the midpoint configuration between AbC AcB and AbC BaC in antiparallel-stacked bilayer HfS2 (stacking listed bottom to top, anions in uppercase, under an out-of-plane electric field D/ε0, positive pointing up, fixed atomic positions) was studied in rev-vdW-DF2 (remark: not checked against measurements), where its energy difference relative to the AbC AcB configuration under an applied vertical field of 2 V/nm equals 12.27 meV per unit cell.